Simulation summary

r2SCAN+rVV10 gives bismuth oxyiodate in Pca2₁, orthorhombic a net magnetic moment μ of 0.00 μB per atom.